The (10-11) surface of 4H-Ge (10.9 Å film, hydrogen-capped) was studied in DFT-HSE06, where its calculated E_g equals 1.42 eV.